DFT results

r2SCAN gives an AlTc gate on a-ZrO₂ (remark: a learned potential made the glass; this method failed a lab check: effective work function on HfO₂) an effective work function of 3.928 eV. r2SCAN+rVV10 gives F-43m NbRuSb(100) on R-3m CuRhO2(01-12) a work of separation of 2.32 J/m², a shortest distance across of 2.15 Å and an interface dipole of -0.52 eV. r2SCAN gives GaSb (001) contacted by ZrH an interface energy of -0.02 J/m². r2SCAN+rVV10 with HSE06 band edges gives Pm-3m ZrIr3(110) on I-42d CuGaS2(101) (remark: this method failed a lab check: a barrier's change between two metals on one substrate) an electron barrier of 1.48 eV and a hole barrier of 0.70 eV. r2SCAN+rVV10 with HSE06 band edges gives tetragonal InGaAs₂ (001) [zincblende (100)] grown on rhombohedral LaCuO₂ (011̄2) a valence offset (film less substrate) of 2.04 eV and a conduction offset (film less substrate) of -1.22 eV. r2SCAN+rVV10 predicts that 1L HfS₂ contacted by Pt₃Sn (111) has a unrelaxed work of separation of 0.674 J/m², a spacing of 2.696 Å, a work function of the contact of 5.190 eV and a change of vacuum level on adding the sheet of 0.041 eV. r2SCAN+rVV10 gives cubic NbC (100) grown on tetragonal AlInP₂ (112) [zincblende (110)] (remark: this method failed a lab check: work of separation) a work of separation of 0.89 J/m². r2SCAN gives a crystalline Hf₃Ti gate on a-ZrO₂ (remark: a learned potential made the glass) a work function of the parted electrode of 3.964 eV and a unrelaxed work of separation of 4.863 J/m². r2SCAN+rVV10 predicts that rhombohedral GeTe (112̄0) grown on cubic InP (100) has a work of separation of 0.96 J/m², a shortest distance across of 2.36 Å and an interface dipole of 0.39 eV. r2SCAN+rVV10 with HSE06 band edges predicts that orthorhombic MgTe₂O₅ (010) grown on rhombohedral InSe (0001) has a valence offset (film less substrate) of -0.50 eV and a conduction offset (film less substrate) of 1.65 eV. a dielectric-dependent hybrid + spin-orbit coupling gives the β-Al₀.₂₅In₀.₂₅Ga₁.₅O₃–β-Ga₂O₃ heterointerface, coherently strained to (010)-oriented β-Ga₂O₃ an electron barrier from the first layer into the second of -0.004 eV, a theoretical first layer's gap of 5.016 eV and a theoretical second layer's gap of 5.041 eV. r2SCAN+rVV10 with HSE06 band edges predicts that the interface between Os (0001) and Al₂O₃ (0001) (corundum structure) has an electron barrier of 5.90 eV. r2SCAN+rVV10 predicts that In(101) on MgSiN2(100) (β-NaFeO2 structure) has a spacing of 2.37 Å. HSE06 + spin-orbit coupling predicts that the Al₀.₈₇₅Ga₀.₁₂₅N–AlN heterointerface, coherently strained to (101̄0)-oriented Al₀.₈₁₂₅Ga₀.₁₈₇₅N (remark: this method failed a lab check: barrier for holes) has a hole barrier from the first layer into the second of 0.110 eV. r2SCAN+rVV10 gives cubic ScRh₃ (111) grown on orthorhombic Al₄CO₄ (010) a shortest distance across of 2.07 Å and an interface dipole of -0.95 eV. r2SCAN with HSE06 band edges predicts that W3Ga on amorphous Al2O3 (remark: a learned potential made the glass; doubtful) has a hole barrier of 4.386 eV.